compound; case; functional; remark; result
NMe3 adsorbed on bare C54-TiSi2(001); coverage 0.64 per nm², intact; r2SCAN+rVV10; "the thin slab distorts; the surface is metastable, as it has a lower form"; "shortest N_ads–Ti_surf bond distance 2.40 Å; largest change in carbon-nitrogen bond length on adsorption 0.030 Å"
N adatom on a bare rutile-TiO2(110) slab; 0.87/nm² coverage; r2SCAN+rVV10; at best metastable, as a reacted form is lower in r2SCAN+rVV10; "shortest N_ads–Ti_surf bond distance 2.10 Å; shortest N_ads–O_surf bond distance 1.38 Å"
(3-aminopropyl)triethoxysilane adsorbed on TiN(111), with a full layer of O in the places of the next N; coverage 0.68 per nm², intact; vdW-DF2; "an idealized termination; a bond of the surface opens"; shortest N_ads–Ti_surf bond distance 2.15 Å
SiMe3(NMe2) adsorbed on bare Ti(0001); coverage 0.84 per nm², intact; rev-vdW-DF2; "the program warned about an electronic state; at best metastable, as a reacted form is lower in r2SCAN+rVV10"; shortest N_ads–Ti_surf bond distance 2.31 Å
SiIN(CH3)2 adsorbed on Si-terminated TiSi(210) (axes b < c < a); -; rev-vdW-DF2; -; "smallest bond length between N of the adsorbate and Ti of the surface 2.32 Å; smallest bond length between Si of the adsorbate and Ti of the surface 2.43 Å; shortest bond between an Si atom of the adsorbate and an Si atom of the surface 2.67 Å; smallest bond length between I of the adsorbate and Ti of the surface 2.93 Å; largest C-N bond length inside the adsorbate 1.49 Å; intra-adsorbate N–Si bond length 1.84 Å"